First-principles data

Y4As3Se in #221 / r²SCAN+rVV10 / volume per atom: 24.2 A^3/atom